Calculations on holes in MgZrN2 (space group Pnma, orthorhombic) with HSE06 with spin–orbit coupling yield a S at carrier concentration 1e+18 cm⁻³ and T = 600 K of 534 μV K⁻¹, a S at carrier concentration 1e+19 cm⁻³ and T = 600 K of 338 μV K⁻¹, a S at carrier concentration 1e+20 cm⁻³ and T = 600 K of 157 μV K⁻¹ and a S at carrier concentration 1e+21 cm⁻³ and T = 600 K of 60 μV K⁻¹.
Calculations on holes in Ba6Ge2NF (space group P21/c, monoclinic) with r2SCAN with spin–orbit coupling (remark: The undoped crystal's own electrons and holes change the coefficient by 10 μV/K or more up to 10¹⁸ per cm³ at 600 K and up to 10¹⁹ at 900 K, and the second set's often at heavier doping and lower temperature too. Those values hang on the gap, and on giving electrons and holes the same relaxation time. r2SCAN usually makes a gap too narrow. HSE06 gives these bands a gap of 0.78 eV) yield a S at carrier concentration 1e+18 cm⁻³ and T = 600 K of 545 μV K⁻¹, a S at carrier concentration 1e+19 cm⁻³ and T = 600 K of 498 μV K⁻¹, a S at carrier concentration 1e+20 cm⁻³ and T = 600 K of 305 μV K⁻¹ and a S at carrier concentration 1e+21 cm⁻³ and T = 600 K of 125 μV K⁻¹.